SrY2Ni4Ga2 (C2/m) was studied in PBEsol, where its near-Fermi-level density of states (DOS, window half-width ≈ 0.2 eV) equals 0.608 states/eV per atom.
Within PBEsol, Sr2Pd2In3 (C2/m, monoclinic) is found to have a near-Fermi-level density of states (DOS, window half-width ≈ 0.2 eV) of 0.487 states/eV per atom, a Voigt–Reuss–Hill shear modulus of 25.94 GPa, an E_Hill of 67.58 GPa, a polycrystalline Poisson's ratio ν (Hill average) of 0.302, a polycrystalline longitudinal sound velocity of 3.586 km s⁻¹ and a vt (polycrystal) of 1.909 km s⁻¹.
Within PBEsol, the (10-10) face of HfTaN2 (P-3m1, trigonal) (5.2 Å film) is found to have a near-Fermi-level density of states (DOS, window half-width ≈ 0.2 eV) of 0.484 states/eV per atom.
YPt2Al (P63/mmc, hexagonal) was studied in MVS, where its near-Fermi-level density of states (DOS, window half-width ≈ 0.2 eV) equals 0.500 states/eV per atom.
The (0001) surface of Fe6Ga (R-3m) (11.4 Å film) was studied in HSE06, where its near-Fermi-level density of states (DOS, window half-width ≈ 0.2 eV) equals 0.293 states/eV per atom, its spin polarization near the Fermi level equals -19.66 % and its largest local spin magnetic moment μ_spin equals 3.377 μ_B.
The (100) face of Pt4CuAl3 (Fmmm, orthorhombic) (7.9 Å film) was studied in r2SCAN, where its near-Fermi-level density of states (DOS, window half-width ≈ 0.2 eV) equals 0.307 states/eV per atom.
Within HSE06, the (10-11) face of Ru2Rh (P-3m1, trigonal) (9.2 Å film) is found to have a near-Fermi-level density of states (DOS, window half-width ≈ 0.2 eV) of 0.959 states/eV per atom.
Within PBEsol+D3(BJ), the (001) surface of MgLa2 (Cmcm) (14.3 Å film) (remark: doubtful: the cells may differ in a second way, such as a distortion that only some of them made, so their differences needn't come from the stated change) is found to have a near-Fermi-level density of states (DOS, window half-width ≈ 0.2 eV) of 1.316 states/eV per atom.
Within rMS-RPBEl, the (010) face of Ti3Ru (Immm, orthorhombic) (8.9 Å film) is found to have a near-Fermi-level density of states (DOS, window half-width ≈ 0.2 eV) of 1.128 states/eV per atom.
Within r2SCAN, the (010) face of CoCrP2 (P21/m, monoclinic) (9.2 Å film) is found to have a near-Fermi-level density of states (DOS, window half-width ≈ 0.2 eV) of 0.529 states/eV per atom, a spin polarization near the Fermi level of -12.27 % and a largest local spin magnetic moment μ_spin of 2.149 μ_B.
TaAs (P63/mmc, hexagonal) was studied in HLE17, where its near-Fermi-level density of states (DOS, window half-width ≈ 0.2 eV) equals 0.398 states/eV per atom and its average vF equals 3.350 10⁵ m/s.
A (111) surface slab of Mn8N (about 8 Å thick, with Ni for the outermost Mn) was studied in r2SCAN, where its near-Fermi-level density of states (DOS, window half-width ≈ 0.2 eV) equals 0.595 states/eV per atom, its spin polarization near the Fermi level equals -13.92 % and its largest local spin magnetic moment μ_spin equals 3.442 μ_B.
The (101) face of Y5Sn3 (I4/mcm, tetragonal) (10.8 Å film) was studied in PBEsol, where its near-Fermi-level density of states (DOS, window half-width ≈ 0.2 eV) equals 1.117 states/eV per atom.
Within r2SCAN+SOC, the (010) face of Sr2CaIr (Pnma, orthorhombic) (14.5 Å film) is found to have a near-Fermi-level density of states (DOS, window half-width ≈ 0.2 eV) of 0.436 states/eV per atom.
The (110) face of MgAu8Ga2 (C2/m, monoclinic) (7.7 Å film) was studied in optB88-vdW, where its near-Fermi-level density of states (DOS, window half-width ≈ 0.2 eV) equals 0.256 states/eV per atom.
Within r2SCAN+rVV10, a (001) surface slab of ReTe2 (about 13 Å thick, with Se for the outermost Te) is found to have a near-Fermi-level density of states (DOS, window half-width ≈ 0.2 eV) of 0.645 states/eV per atom.
Within PBEsol, Ca2Ag (I4/mmm, tetragonal) is found to have a near-Fermi-level density of states (DOS, window half-width ≈ 0.2 eV) of 0.891 states/eV per atom, an average vF of 4.294 10⁵ m/s, a Voigt–Reuss–Hill shear modulus of 14.84 GPa, an E_Hill of 38.00 GPa, a C11 of 53.14 GPa and a C12 of 16.78 GPa.
The (001) face of ScHfZr2 (Pnma, orthorhombic) (19.2 Å film) was studied in v2-sregTM, where its near-Fermi-level density of states (DOS, window half-width ≈ 0.2 eV) equals 0.953 states/eV per atom.
The (101) surface of Y3Ru2Ni (P4/mmm) (9.6 Å film) was studied in r2SCAN+rVV10, where its near-Fermi-level density of states (DOS, window half-width ≈ 0.2 eV) equals 0.629 states/eV per atom.
The (100) face of LaAuZn2Ge (I4mm, tetragonal) (6.3 Å film) was studied in PBEsol, where its near-Fermi-level density of states (DOS, window half-width ≈ 0.2 eV) equals 0.545 states/eV per atom.
Within HSE12, the (10-11) face of Fe3Ga2 (R-3m, rhombohedral) (13.5 Å film) is found to have a near-Fermi-level density of states (DOS, window half-width ≈ 0.2 eV) of 0.215 states/eV per atom, a spin polarization near the Fermi level of 1.73 % and a largest local spin magnetic moment μ_spin of 3.252 μ_B.
Within HSE06, the (010) face of Co7Ga3 (C2/m, monoclinic) (6.0 Å film) (remark: doubtful: the cells may be in different spin or electronic states, so their differences needn't come from the stated change) is found to have a near-Fermi-level density of states (DOS, window half-width ≈ 0.2 eV) of 0.211 states/eV per atom, a spin polarization near the Fermi level of 45.68 % and a largest local spin magnetic moment μ_spin of 2.175 μ_B.
The (110) face of Zr2TiCu (P4/mmm, tetragonal) (6.5 Å film) was studied in MS-PBEl, where its near-Fermi-level density of states (DOS, window half-width ≈ 0.2 eV) equals 1.424 states/eV per atom.
The (001) face of Ni2Cu (C2/c, monoclinic) (4.0 Å film) was studied in HSE06 (remark: doubtful: the cells may be in different spin or electronic states, so their differences needn't come from the stated change), where its near-Fermi-level density of states (DOS, window half-width ≈ 0.2 eV) equals 0.293 states/eV per atom, its spin polarization near the Fermi level equals -17.55 % and its largest local spin magnetic moment μ_spin equals 0.983 μ_B.